Simulation summary

1. tetragonal GaIn2Zr [I4/mmm], neutral zirconium-on-indium antisite defect (Zr_{In}), 36 atoms/cell: HSE06 electronic DOS in a window of about ±0.4 eV centered on the Fermi energy 0.291 states/eV per atom
2. Sc6CrTe2 [P-62m]: r2SCAN electronic DOS in a window of about ±0.4 eV centered on the Fermi energy 0.727 states/eV per atom
3. monoclinic PtIr3Ge4 [Pm], iridium-site ruthenium (Ru_{Ir}) (site 1 of 3), site fraction 1/12: r2SCAN electronic DOS in a window of about ±0.4 eV centered on the Fermi energy 0.380 states/eV per atom
4. Ta2MoCo8Ni [P3m1], neutral Mo-on-Ta antisite (next to 10 Co, 3 Ni and 3 Ta), 36-atom cell: r2SCAN electronic DOS in a window of about ±0.4 eV centered on the Fermi energy 1.135 states/eV per atom, spin polarization ratio near the Fermi energy -22.46 %, net μ_spin per cell 33.57 μB, maximum local spin moment 1.572 μB
5. orthorhombic Al2PdPtBa [Cmme], barium-site strontium (Sr_{Ba}), site fraction 1/6: r2SCAN electronic DOS in a window of about ±0.4 eV centered on the Fermi energy 0.539 states/eV per atom
6. La13Zn2 [P-1], Ga substituting for Zn, 1 in 4: HSE06 electronic DOS in a window of about ±0.4 eV centered on the Fermi energy 1.097 states/eV per atom
7. orthorhombic SnNiMg14 [Amm2], neutral tin self-interstitial (Sn_{i}), 32 atoms/cell: r2SCAN electronic DOS in a window of about ±0.4 eV centered on the Fermi energy 0.378 states/eV per atom
8. Ti8MnCu3 [P4/mmm]: r2SCAN electronic DOS in a window of about ±0.4 eV centered on the Fermi energy 0.929 states/eV per atom
9. tetragonal Pt2IrTi [P4/mmm], platinum-site nickel (Ni_{Pt}), site fraction 1/16: r2SCAN electronic DOS in a window of about ±0.4 eV centered on the Fermi energy 0.502 states/eV per atom
10. SrPbSi [Pnma]: r2SCAN-L electronic DOS in a window of about ±0.4 eV centered on the Fermi energy 0.517 states/eV per atom
11. hexagonal Au2ScMg [P63/mmc]: PBEsol electronic DOS in a window of about ±0.4 eV centered on the Fermi energy 0.560 states/eV per atom
12. MoPt6Ni5 [Cmmm]: HSE06 electronic DOS in a window of about ±0.4 eV centered on the Fermi energy 0.428 states/eV per atom, spin polarization ratio near the Fermi energy -14.80 %, maximum local spin moment 1.054 μB
13. rhombohedral PtTe [R-3m], platinum-site aluminum (Al_{Pt}), site fraction 1/14: r2SCAN electronic DOS in a window of about ±0.4 eV centered on the Fermi energy 0.459 states/eV per atom
14. Ca3AuAl3Ge2 [P31m], neutral Ge-on-Al antisite, 27-atom cell: HSEsol electronic DOS in a window of about ±0.4 eV centered on the Fermi energy 0.182 states/eV per atom
15. monoclinic Lu4Y4C3N [C2/m]: r2SCAN+SOC electronic DOS in a window of about ±0.4 eV centered on the Fermi energy 0.603 states/eV per atom
16. Zr5Ge3N [P63/mcm], neutral Zr-on-Ge antisite, 36-atom cell: r2SCAN electronic DOS in a window of about ±0.4 eV centered on the Fermi energy 0.469 states/eV per atom
17. monoclinic Nb4Zr3N7 [Cm], neutral zirconium vacancy (V_{Zr}) (site 1 of 3), 42 atoms/cell: r2SCAN electronic DOS in a window of about ±0.4 eV centered on the Fermi energy 0.227 states/eV per atom
18. tetragonal ordered Mg0.25Zn0.75Pd [P4/mmm]: PBEsol electronic DOS in a window of about ±0.4 eV centered on the Fermi energy 0.234 states/eV per atom
19. RuNi2Al3 [P-3m1], neutral Al-on-Ru antisite, 36-atom cell: LDA electronic DOS in a window of about ±0.4 eV centered on the Fermi energy 0.464 states/eV per atom
20. cubic Cu3AsS4 [P-43m]: r2SCAN electronic DOS in a window of about ±0.4 eV centered on the Fermi energy 0.358 states/eV per atom
21. tetragonal NiPtCo2 [P4/mmm], neutral platinum vacancy (V_{Pt}), 32 atoms/cell: PBEsol electronic DOS in a window of about ±0.4 eV centered on the Fermi energy 1.192 states/eV per atom, spin polarization ratio near the Fermi energy -62.65 %, net μ_spin per cell 36.76 μB, maximum local spin moment 1.846 μB
22. tetragonal Al2Sc6CN [I4/mmm], aluminum-site cobalt (Co_{Al}), site fraction 1/6: HSE06 electronic DOS in a window of about ±0.4 eV centered on the Fermi energy 0.262 states/eV per atom, spin polarization ratio near the Fermi energy -2.74 %, net μ_spin per cell 1.966 μB, maximum local spin moment 2.159 μB
23. tetragonal GaBa [I4/mmm]: r2SCAN electronic DOS in a window of about ±0.4 eV centered on the Fermi energy 0.703 states/eV per atom
24. monoclinic CoIr3Zr4 [Pm]: PBEsol electronic DOS in a window of about ±0.4 eV centered on the Fermi energy 0.669 states/eV per atom